Computed values

With HISS, we obtain for a N_i-Ge_Si pair in silicon (Si) (net spin 1 μB at charge 0 and 0 μB at charge -1, in a metastable form at charge 0) (remark: such values missed their lab check) an emission width at 0 K (electron capture at charge 0) of 0.12 eV and an emission width at 0 K (hole capture at charge -1) of 0.06 eV. With DFT-r2SCAN, we obtain for a H_i-Ti_Al pair in aluminum nitride (AlN) (net spin 0 μB at charge +2 and 1 μB at charge +1, in a metastable form at charge +2) (remark: one charge is never the lowest (negative U); the pair isn't bound at some charges; such values missed their lab check) an emission width at 0 K (electron capture at charge +2) of 0.58 eV and an emission width at 0 K (hole capture at charge +1) of 0.56 eV. With DFT-r2SCAN, we obtain for a Vac_C-P_Si pair in 4H-silicon carbide (P63mc, #186) (on the quasi-cubic site of C and the quasi-cubic site of Si, net spin 0 μB at charge +1 and 1 μB at charge 0, in a metastable form at charge +1) (remark: such values missed their lab check) an emission width at 0 K (hole capture at charge 0) of 0.36 eV. Calculations on W_Hf in hafnium dioxide (HfO2) (Pca21, #29) (net spin 0 μB at charge +2 and 1 μB at charge +1) with HISS (remark: such values missed their lab check) yield an emission width at 0 K (electron capture at charge +2) of 0.55 eV and an emission width at 0 K (hole capture at charge +1) of 0.53 eV.